DFT results

1. V-substituted TiO2 (rutile phase, 4 V replacing Ti, 1 Ti vacancy, 16 f.u. cell), lowest arrangement found, stress-free, space group C2: PBEsol (remark: not checked against measurements) calculated energy band gap 1.4 eV
2. P21/c HfO2 co-doped with 12.5% Gd on the cation sublattice and 6.25% F on the anion sublattice, stress-free, one quasi-random Hf28Gd4O60F4 cell: HSE06 on r2SCAN+rVV10 geometries (remark: not checked against measurements; 4f levels left out) calculated energy band gap (counting any defect levels) 5.8 eV